First-principles data

rev-vdW-DF2//r2SCAN+rVV10 gives the reaction O-H* + MoCl5 → O-MoCl4* + HCl at a full inhibitor layer of acetic acid (bound by AcOH + OH* → C2H3O2* + H2O; 3.9 per nm²), less one molecule per cell, on non-crystalline Ta2O5 with 4.7 surface OH groups per square nanometer (supercell area of 1.27 nm²) (remark: not checked against measurements; one patch of a glass that a learned potential made; the slab has a lower form) a transition-state energy referenced to the reactants at infinite separation of -0.36 eV, a barrier height measured from the adsorbed state of 1.04 eV, a shift of the transition-state energy by the inhibitor, inhibited less uninhibited surface, each at its best site of 1.58 eV, a reaction energy to the adsorbed products, relative to the separated reactants of -1.27 eV and an overall reaction energy, separated reactants to separated products of -0.99 eV.
HSE06-D3(BJ)//r2SCAN+rVV10 predicts that the reaction O-[C3H9Si]* + InMe3 → O-InMe2* + [C3H9Si]Me (InMe3 = trimethylindium) at a full inhibitor layer of (dimethylamino)trimethylsilane (bound by SiMe3(NMe2) + H* → SiC3H9* + C2H7N; 2.8 per nm²) on amorphous SiO2 with 4.1 OH per nm² (1.45 nm² cell) (remark: not checked against measurements; one patch of a glass that a learned potential made; the slab has a lower form) has a transition-state energy referenced to the reactants at infinite separation of 1.66 eV, a barrier height measured from the adsorbed state of 2.27 eV, a reaction energy to the adsorbed products, relative to the separated reactants of -0.32 eV and an overall reaction energy, separated reactants to separated products of -0.12 eV.
optB88-vdW//r2SCAN+rVV10 gives the reaction HfCp(NMe2)3 → C11H22HfN3* + H* (by C-H scission; HfCp(NMe2)3 = (cyclopentadienyl)tris(dimethylamido)hafnium) at a full inhibitor layer of butylphosphonic acid (bound by BuPO3H2 → PC4H10O3* + ½ H2; 5.7 per nm²), less one molecule per cell, on pristine Ru(0001) (supercell area of 1.57 nm²) (remark: not checked against measurements; from a constrained structure, not a true saddle; the reference layer relaxed to a lower form) a transition-state energy referenced to the reactants at infinite separation of 4.54 eV, a barrier height measured from the adsorbed state of 5.40 eV and a shift of the transition-state energy by the inhibitor, inhibited less uninhibited surface, each at its best site of 6.71 eV.
HSE06-D3(BJ)//r2SCAN+rVV10 predicts that the reaction N-H* + MoO2Cl2 → N-MoO2Cl* + HCl at a full inhibitor layer of butylamine (bound by BuNH2 → C4H11N*; 1.7 per nm²), less one molecule per cell, on amorphous Si3N4 with 4.3×10¹⁴ cm⁻² NH2 and 4.3×10¹⁴ cm⁻² NH (supercell area of 1.16 nm²) (remark: not checked against measurements; from a constrained structure, not a true saddle; its edge-sharing tetrahedra may be unusually reactive; one patch of a glass that a learned potential made; the products lie above the transition state; the slab has a lower form) has a transition-state energy referenced to the reactants at infinite separation of -1.34 eV.
r2SCAN on r2SCAN+rVV10 geometries gives the reaction Si-O + HCl → Si-Cl + H-O of one molecule with one Si-O bond in organosilicate glass (SiCOH) with CH2 as a quarter of its bridges (modelled as Si32C16O48H32) (at one 1.62 Å bond picked as typical, with the attacked Si bonded to 4 O, and the leaving O to 2 Si at an angle of 144° to the bond) (remark: barely checked against measurements; the glass is a bond-switching model; probably about 0.2 eV too low, to judge by coupled cluster on molecules; the attacked bond doesn't fully break) a barrier height ΔE‡ relative to the infinitely separated molecule and glass of 1.69 eV and an activation energy Ea from the lowest-energy pre-reaction state at the bond of 1.79 eV.
rev-vdW-DF2//r2SCAN+rVV10 predicts that the reaction [C4H9S]* + HfCp(NMe2)3 → NMe2* + [C4H9S]Hf(C5H5)(NMe2)2* (HfCp(NMe2)3 = (cyclopentadienyl)tris(dimethylamido)hafnium) at a full inhibitor layer of diethyl sulfide (bound by Et2S → C4H9S* + ½ H2; 2.7 per nm²) on pristine Cu(111) (supercell area of 1.48 nm²) (remark: not checked against measurements; an unconfirmed saddle) has a transition-state energy referenced to the reactants at infinite separation of 1.60 eV and a barrier height measured from the adsorbed state of 2.25 eV.
ωB97M-V//r2SCAN+rVV10 gives the reaction [C4H9O3P]H* + HfCl4 → [C4H9O3P]HfCl3* + HCl at a full inhibitor layer of butylphosphonic acid (bound by BuPO3H2 + OH* → PC4H10O3* + H2O; 5.4 per nm²) on amorphous Al2O3 with 7.2 OH per nm² (1.11 nm² cell) (remark: not checked against measurements; from a constrained structure, not a true saddle; one patch of a glass that a learned potential made; the reference layer relaxed to a lower form; the slab has a lower form; the top may be a constrained point on the way into the layer) a transition-state energy referenced to the reactants at infinite separation of 0.27 eV.
rev-vdW-DF2//r2SCAN+rVV10 predicts that the reaction HfCp(NMe2)3 → Hf(C5H5)(NMe2)2* + NMe2* (HfCp(NMe2)3 = (cyclopentadienyl)tris(dimethylamido)hafnium) at a full inhibitor layer of acetylacetone (enol) (bound by Hacac → C5H7O2* + ½ H2; 2.7 per nm²) on pristine W(110) (supercell area of 1.48 nm²) (remark: not checked against measurements; from a constrained structure, not a true saddle) has a transition-state energy referenced to the reactants at infinite separation of 5.53 eV, a barrier height measured from the adsorbed state of 6.22 eV and a shift of the transition-state energy by the inhibitor, inhibited less uninhibited surface, each at its best site of 7.91 eV.
r2SCAN+rVV10 predicts that the reaction [C4H9S]* + Ru(tmm)(CO)3 → [C4H9S]Ru(tmm)(CO)2* + CO (Ru(tmm)(CO)3 = tricarbonyl(trimethylenemethane)ruthenium) at a full inhibitor layer of butanethiol (bound by BuSH → C4H9S* + ½ H2; 5.6 per nm²), less one molecule per cell, on bare (100) face of TiN (supercell area of 1.78 nm²) (remark: not checked against measurements; from a constrained structure, not a true saddle; the reference layer relaxed to a lower form) has a transition-state energy referenced to the reactants at infinite separation of 2.78 eV and a barrier height measured from the adsorbed state of 3.23 eV.
PBE0-D3(BJ) on r2SCAN+rVV10 geometries gives the reaction Si-O + HBr → Si-Br + H-O of one molecule with one Si-O bond in organosilicate glass (SiCOH) with one methyl group to each Si (modelled as Si22C22O33H66) (at one 1.63 Å bond picked as typical, with the attacked Si bonded to 3 O and 1 C, and the leaving O to 2 Si at an angle of 133° to the bond) (remark: barely checked against measurements; the glass is a bond-switching model; probably about 0.2 eV too low, to judge by coupled cluster on molecules) a barrier height ΔE‡ relative to the infinitely separated molecule and glass of 1.21 eV and an activation energy Ea from the lowest-energy pre-reaction state at the bond of 1.17 eV.
r2SCAN+rVV10 predicts that the reaction Mo(cht)(CO)3 → Mo(cht)(CO)2* + CO* (Mo(cht)(CO)3 = tricarbonyl(cycloheptatriene)molybdenum) at a full inhibitor layer of pyridine (bound by pyridine → C5H4N* + ½ H2; 4.6 per nm²), less one molecule per cell, on bare Mo(110) (1.54 nm² cell) (remark: not checked against measurements; from a constrained structure, not a true saddle; the inhibitors move aside, over an unknown barrier; the top may be a constrained point on the way into the layer) has a transition-state energy referenced to the reactants at infinite separation of 0.56 eV and a shift of the transition-state energy by the inhibitor, inhibited less uninhibited surface, each at its best site of 6.17 eV.
ωB97M-V//r2SCAN+rVV10 predicts that the reaction [CH3S]* + Hf(NMe2)4 → NMe2* + [CH3S]Hf(NMe2)3 (Hf(NMe2)4 = tetrakis(dimethylamido)hafnium) at a full inhibitor layer of methanethiol (bound by MeSH + OH* → CH3S* + H2O; 3.3 per nm²) on amorphous HfO2 with 6.7 OH per nm² (1.19 nm² cell) (remark: not checked against measurements; from a constrained structure, not a true saddle; one patch of a glass that a learned potential made; the products lie above the transition state) has a transition-state energy referenced to the reactants at infinite separation of -0.57 eV.